crystal; space group; functional; computed band gap Eg [eV]
SO2; Aea2, orthorhombic; HSE06; 4.1